Crystal; Space group; Case; Method; Remark; Result
wurtzite ZnO:Li (4.17% of cation sites) with compensating O vacancies (2.08% of O sites); -; stress-free, one quasi-random Zn46Li2O47 cell; r2SCAN+rVV10; this method missed its lab check; "optical permittivity perpendicular to c 4.32; optical permittivity along c 4.36"
reaction Ti(N(CH3)2)3Cp(g) + 2 SiH4(g) → TiSi2(s) + CpH(g) + 3 CH3NCH2(g) + 5 H2(g); -; -; ωB97M(2) with measured sublimation enthalpies and rev-vdW-DF2's formation energy of the solid; the same calculation in ωB97M-V missed its lab check; reaction enthalpy at 298 K 3.36 eV
aminated monoclinic HfO2(001), with 3.8 bridging NH2 and 3.8 bridging OH per nm²; -; "N atom (in C8H25N4Sn; bonded to H, 2 C and Sn; donating an H bond to O) of reacted Sn(NMe2)4 (turned into C8H25N4Sn (with H from the slab, on Hf and N)), coverage 0.95 per nm²"; r2SCAN+rVV10; "the surface is metastable, as it has a lower form; other products may be lower"; "bond length N-H 1.04 Å; bond length N-C 1.47 Å; bond length N-Sn 2.28 Å; hydrogen-bond length from H to its acceptor (donated to O) 1.75 Å; height above the adsorbate-free surface's top heavy atom 1.7 Å"
GaP(001) 2×2 surface under H coverage; -; "reaction Ga(C2H5)3(g) + H* → Ga(C2H5)2* + C2H6(g) (exchange with a surface group; the molecule's C atom bonds to the surface group's H atom, and the rest of the molecule stays on the surface) at a surface P atom, one H on each dimer, 1.18 nm² cell"; transition-state theory on HSE06-D3(BJ)//r2SCAN+rVV10; not checked against measurements; "log10 of the rate constant of crossing the barrier in s⁻¹ (from the adsorbed state, 400 °C) 6.5; log10 of the rate constant of crossing the barrier in s⁻¹ (from the adsorbed state, 550 °C) 7.6; log10 of the rate constant of crossing the barrier in s⁻¹ (from the adsorbed state, 700 °C) 8.4"
amorphous Ga-Zn oxide (Ga:Zn = 2:1); -; "O atom (bonded to 2 Ga and 1 Zn; 3.89 Å from the defect) at an O vacancy with one H 3.6 Å away (charge -1; as H on metal; the missing O was bonded to 2 Ga and 1 Zn; the metals nearest to the vacant site are Ga at 1.5 Å, Ga at 1.6 Å, Zn at 2.1 Å, Ga at 3.2 Å and Ga at 3.2 Å)"; LAK on r2SCAN geometries; "such values missed their lab check; a learned potential made the glass; metals trap two of the electrons; includes a lasting rearrangement of the glass"; quadrupole coupling C_Q of ¹⁷O 5.71 MHz
amorphous multicomponent oxide with In, Ga and Zn cations in a mole ratio of 2:1:3; -; "O atom (bonded to 2 In and 1 Ga; 3.17 Å from the defect) at an O vacancy holding one H (charge -1; as H on metal; the missing O was bonded to 2 In, 1 Ga and 1 Zn; nearest metals In at 1.8 Å, In at 2.2 Å, Ga at 2.4 Å, Zn at 2.8 Å and Zn at 3.4 Å)"; LAK on r2SCAN geometries; "such values missed their lab check; a learned potential made the glass; it may ionize in a larger cell; metals trap two of the electrons, and in HSE06 such forms are almost never as stable as charge +1; includes a lasting rearrangement of the glass"; quadrupole coupling C_Q of ¹⁷O 4.87 MHz
LiF(100) surface; -; ligand transfer F* + Hacac → acac* + HF, which hands acac to a top Li atom (originally bonded to 5 F), 1.18 nm² cell; RPBE//r2SCAN+rVV10; "not checked against measurements; other bonds change too"; reaction energy (from the separated reactants to the adsorbed products, before desorption) 1.63 eV
tungsten disilicide; I4/mmm; suspended (110)-oriented film, 1.14 nm in thickness,, 5 atomic layers, with 5.6 F atoms/nm² adsorbed in an ordered layer on the top face, 300 K, current along [1-10]; RPBE on rescaled r2SCAN geometries; "not checked against measurements; functionals differ widely on its moments"; "ballistic conductance per width 6.09 G₀/nm; ballistic conductance per cross-sectional area 0.412 ×10¹⁵ S/m²; ratio to the bulk's ballistic conductance per area 3.10; ratio to the bulk's conductivity (at the same constant relaxation time) 1.46; ratio to the clean film's ballistic conductance (along the same crystal direction) 0.941"
interstitial H near the HfO2/Ge(001) interface; -; 2.3 Å into the Ge from interface 2, the lower (001) face of Ge against HfO2, bonded to 2 Ge at charge +1, bonded to 1 Ge at charge -1, Fermi level at the VBM of Ge, against H2 molecules; HSE06; "one site in one model; not checked against measurements"; "formation energy (charge +1) 1.13 eV; formation energy (charge 0) 1.56 eV"
4H-silicon carbide; P63mc; carbon–gallium complex (C(Si)–Ga(Si)), 4H polytype, charge -1, on the Si site with 4 C at 1.89 to 1.90 Å and the Si site with 4 C at 1.88 to 1.89 Å, atom: C with 4 C at 1.63 to 1.69 Å, part of the defect; PBEsol ΔSCF on r2SCAN geometries; such values missed their lab check; core-level C 1s binding-energy shift (relative to the mean over C's sites in the perfect crystal) 2.80 eV
Al/Mo co-doped tetragonal HfO2 (P42/nmc) with 12.5% Al and 6.25% Mo on the cation sites; -; stress-free, one quasi-random Hf26Al4Mo2O64 cell; r2SCAN+rVV10; the tetragonal cell is distorted, and is tetragonal only on average; volume per cation site 32.65 Å³
reaction IrCp(CO)2* → IrCp(CO)* + CO* on Ir(211) precovered with 5.5 H per nm²; -; 1.82 nm² cell; r2SCAN+rVV10//rev-vdW-DF2; "the same calculation in rev-vdW-DF2 missed its lab check on clean surfaces' barriers; an adsorbate's ring lies on the surface, and has nearly left its metal"; activation barrier from the adsorbed reactant 0.08 eV